Computed values

formula & case & method & remark & result \\
\hline
silanol-terminated SiO2(101) in the α-cristobalite structure, α_OH = 4.9 OH/nm² (single silanols only) & reaction O-SiMe2(NMe2)* + H2O2 → O-SiMe(NMe2)(OMe)* + H2O (oxidant's insertion; following O-H* + SiMe2(NMe2)2 → O-SiMe2(NMe2)* + HNMe2; the grafted Si is bonded to one O of the surface), 1.63 nm² supercell & rev-vdW-DF2//r2SCAN+rVV10 & not checked against measurements; a structure isn't fully relaxed & activation energy from the adsorbed state 1.70 eV; TS energy vs. separated reactants 1.07 eV; barrier for the back reaction of the adsorbed products 5.21 eV \\
otherwise clean Si(001)-2×1, strained by +3.0% in its plane & reaction GeH3* → GeH2* + H* (decomposition of an adsorbed fragment; the group's H moves to a surface Si atom that is two bonds from its site, and its Ge atom bonds to a surface Si atom that is bonded to its site) at the two atoms of one dimer (Si-GeH3 and Si-H), 2.51 nm² cell & HSE06-D3(BJ)//r2SCAN+rVV10 & r2SCAN+rVV10 missed its lab check on barriers; a bare dimer is flat rather than buckled in some state; on this stretched face a flat dimer may be lower; the path was followed in a higher electronic state & activation energy barrier (E_a) 0.67 eV; E_a,rev 0.89 eV \\